Simulation summary

Crystal	Space group	Functional	Remark	Energy relative to the composition-weighted average of KNa2YCl6 and KNa2YBr6 in their R3 forms [meV atom⁻¹]
Br5 Cl1 K1 Na2 Y1	P1	SCAN	doubtful: it includes the strain energy of another functional's geometry	-1.616
Br1 Cl5 K1 Na2 Y1	P1	r2SCAN meta-GGA	-	-1.252